Computed values

AuGeSeS2 (#12) by rVV10 -> mean distance from Au to its 4 nearest neighbours 2.551 Å
CuAu3F8 (C2/m) by r2SCAN+D3(BJ) -> mean distance from Au to its 4 nearest neighbours 2.097 Å, mean distance from Cu to its 4 nearest neighbours 1.892 Å